| Compound | Functional | Remark | Forward activation energy from the local minimum immediately preceding the transition state [eV] | E_a,rev from the local minimum directly following the TS [eV] |
|---|---|---|---|---|
| the reaction WO2Cl2* + BH2* → WO2Cl* + BH2Cl* on W(110) | non-spin-polarized r2SCAN+rVV10//rev-vdW-DF2 in VASP | the same calculation in rev-vdW-DF2 missed its lab check; these minima needn't be the lowest | 1.129 | 0.051 |
| loss of a C atom from CCCHCHCC* to the Rh(100) surface, leaving CCHCHCC* + C* | non-spin-polarized r2SCAN+rVV10//rev-vdW-DF2 | the same calculation in rev-vdW-DF2 missed its lab check; these minima needn't be the lowest | 1.149 | 0.815 |